Computed values

formula; symmetry; case; functional; remark; result
clean anatase TiO2(101); -; "O atom (bonded to H and O, and to Ti of the surface; donating an H bond to O) of intact adsorbed H2O2, at a coverage of 0.86/nm²"; PBEsol ΔSCF on r²SCAN+rVV10 geometries; "not checked against measurements; less sure, as electrons probably drifted into a level that the hole pulls down"; core-level O 1s binding-energy shift (relative to O bonded to H and O in gaseous H2O2) -1.13 eV
antipolar orthorhombic (Pbca) HfO2 with Ce on 6.25% of the cation sites; -; clamped to the polar phase's (001) plane at +1% biaxial strain, in its own lowest orientation, one quasi-random Hf30Ce2O64 cell; DFT (LDA); not checked against measurements; energy relative to the polar Pca21 film -16.7 meV per formula unit
ordered Mg0.25Zn0.75Se; P-43m, No. 215; As_Mg center, chemically ordered alloy; r²SCAN with HSE06 band edges; the host's gap may be too narrow; "transition level above valence band (+2/+1) 0.33 eV; transition level below conduction band (+2/+1) 2.31 eV; transition level above valence band (+1/0) 1.90 eV; transition level below conduction band (+1/0) 0.74 eV; transition level above valence band (0/-1) 2.26 eV; transition level below conduction band (0/-1) 0.38 eV"
Ni monomer at an A step (square microfacet) on Hf(0001); -; -; r²SCAN+rVV10; "this method missed its lab check on barriers; the slab's magnetism may be an artefact"; "hopping barrier along the step's foot 0.706 eV; barrier for descending the step by a hop, from its upper edge 1.351 eV; barrier for descending the step by exchange, from its upper edge 0.791 eV"
adsorbate-free Mo (110) facet; -; Ru atom (bonded to 5 C, and to 4 Mo of the surface) of intact adsorbed (benzene)(1,3-cyclohexadiene)ruthenium, at a coverage of 0.89/nm²; r²SCAN ΔSCF on r²SCAN+rVV10 geometries; "its lab check passed, but had no case like this; partly dissociated, with a bond stretched by over 18%; its calibration, in a metal, may not carry over; less sure for a transition metal in a compound"; core-level Ru 3d5/2 binding energy (from the Fermi level, calibrated to one measured line) 279.61 eV
cyclohexa-1,3-diene on Rh(111) bearing 7.9 preadsorbed CO per square nanometre; -; 1.01 nm² cell, chd: 1,3-cyclohexadiene; optB88-vdW//rev-vdW-DF2; the same calculation in rev-vdW-DF2 missed its lab check on clean surfaces; "adsorption energy (negative if bound) -1.70 eV; change in adsorption energy from the clean surface (positive if weaker) 0.61 eV"
In on Al's site near the interface of amorphous Al2O3 on bixbyite In2O3(001); -; 1.4 Å into the amorphous Al2O3 from interface 1, at a site bonded to 4 O; DFT-r2SCAN; "one site in one model; shallow levels aren't counted"; stable charge across the gap of bixbyite In2O3 0.00 e
(111)-oriented CaF2 surface; -; reaction CaH* + F* + H2(g) → CaH2* + HF(g) at a top Ca atom (originally bonded to 7 F), cell area 1.52 nm²; HSE06-D3(BJ)//r²SCAN+rVV10; not checked against measurements; reaction energy of the ligand's uptake 2.33 eV